Calculated properties

compound	theory	remark	work of separation (WoS) [J/m^2]
NbRu (101)/BaMg₂Sb₂ (101̄1) interface	r²SCAN+rVV10	this method failed a lab check: work of separation	1.53
HfB₁₂ (110)/Mg₃P₂O₈ (011) interface	r²SCAN+rVV10	this method failed a lab check: work of separation	0.82